First-principles data

| compound | symmetry | case | method | remark | magnetic moment [μB per atom] |
|---|---|---|---|---|---|
| HoAu2 | #139 | (001) face, 4.5 Å thick film | HSE06 hybrid DFT | - | 1.41 |
| Mn4Fe3CoAl4 | #107 | - | r2SCAN meta-GGA | doubtful: the cell isn't fully relaxed | 1.85 |
| TiCo2Al2 | I4mm | (100) surface, 11.2 Å film | SOGGA | - | 0.29 |
| Sc2CoGa | #225 | (110) face, 6.8 Å thick film | HSE06 hybrid DFT | not the ground state | 0.20 |
| Mg2Sc3Ni2 | #65 | - | r2SCAN meta-GGA | - | 0.08 |
| VF3 | #62 | - | GAM | - | 0.50 |
| Fe5Co3Pt2 | #123 | (110) face, 7.7 Å thick film | r2SCAN meta-GGA | - | 2.18 |
| Cs2UBr6 | #225 | (111) face, 12.7 Å thick film | r2SCAN meta-GGA | - | 0.22 |